First-principles data

trigonal BaSrPd₂Zn₂ in P3̄m1 by PET-OMAD-S (machine-learned potential) -> heat of formation -0.5 eV atom⁻¹
orthorhombic HfTiCN in Pmma by DFT-PBEsol -> bulk modulus 258 GPa
monoclinic K₂HSI in P2₁/m by DFT-PBEsol -> low-frequency dielectric constant 7
1T-TiS₂, +1% uniaxial deformation along [112̄0] by rVV10 (remark: without LO-TO splitting) -> ω_max(Γ) 345 1/cm
orthorhombic MgHg₄SeTe₄ in Imm2, 4 GPa by DFT-r2SCAN -> first-shell Hg bond distance (max.) 2.772 Å, ΔV/V -7.749 %
monoclinic Ca₂Pd₂Ru₂Si₃Ge in C2 by PET-OMat-S (machine-learned potential) -> bulk modulus 110 GPa
tetragonal ScHf₄ in I4/m by DFT-PBEsol -> atomic volume 22 Å³ per atom
baddeleyite-type TiO₂ in P2₁/c, (001)-plane biaxial strain: +3%, cell clamped out of plane by DFT-r2SCAN -> strain energy 23.35 meV/atom, mean biaxial stress (tension positive) 10.96 GPa
hexagonal NaGeAs in P6₃mc, lattice fixed to that of NaGeP by DFT (LDA) -> calculated bandgap energy 0.4 eV
tetragonal Rb₅CuO₂Te in P4/mmm by HISS -> second-order elastic constant C33 42.02 GPa, second-order elastic constant C44 6.47 GPa, VRH Poisson's ratio 0.317, longitudinal sound velocity vl (polycrystalline) 3.096 km s⁻¹, transverse wave speed cT in a polycrystalline solid 1.602 km s⁻¹, θD from elastic constants 167.2 K
tetragonal MnSi₂ in I4/mcm by OFR2 -> heat of formation -0.2 eV atom⁻¹
monoclinic CsK₂Rb₂F₅ in C2/m by DFT (LDA) (remark: doubtful: it includes the strain energy of another functional's geometry) -> heat of formation -2.9 eV atom⁻¹
TiAl2 in Cmmm, -2% biaxial strain in the (100) plane by AM05 -> mean density of states in a window of roughly ±0.2 eV centred on EF 0.458 states/eV per atom, strain energy 9.610 meV/atom, mean biaxial stress (tension positive) -5.073 GPa
hexagonal Li₂Ba₂SbAs in P6̄m2 by DFT-r2SCAN -> orientationally averaged effective hole mass (harmonic average) 0.311 m₀
CdHg3S4 in P-43m by DFT-HSE06 (remark: without LO-TO splitting) -> ω_max(Γ) 282 1/cm
cubic Ag₃SO₄F in P4̄3m, -2% uniaxial deformation along [110] by SevenNet-l3i5 (machine-learned potential) -> strain energy 0.305 meV/atom, uniaxial normal stress (compression negative) -0.348 GPa
tetragonal AgTlI₂ in I4/mcm, 2 GPa by DFT-PBEsol (remark: without LO-TO splitting) -> ω_max(Γ) 147 1/cm
tetragonal Co₂GaAl in P4/mmm by DFT-HSE06 (remark: doubtful: it includes the strain energy of another functional's geometry) -> heat of formation -0.3 eV atom⁻¹
tetragonal PbGaAlSe₄ in P4/nbm by revTPSS -> orientationally averaged effective hole mass (harmonic average) 0.402 m₀
monoclinic Pb₃Si₄Ge in Pm by DFT-HSE06 -> heat of formation 0.3 eV atom⁻¹
rhombohedral TaIrCoAl in R3m, -3% isotropic strain within the (110) plane by SCAN0 -> calculated bandgap energy 1.7 eV
monoclinic SnHfV₂S₈ in P2/m by BEEF-vdW -> magnetization M 0.1 Bohr magnetons per atom
2H-VSe₂ by DFT (LDA) (remark: doubtful) -> mean density of states in a window of roughly ±0.2 eV centred on EF 0.762 states/eV per atom
cubic TaRuCu₄ in F4̄3m by DFT-r2SCAN (remark: without LO-TO splitting) -> ω_max(Γ) 399 1/cm